Compound; Symmetry; Method; Magnitude of CQ(V) [MHz]; Highest-frequency V NQR line [MHz]
ScVO2(SeO3)2; P21/c; r2SCAN; 8.18; 1.64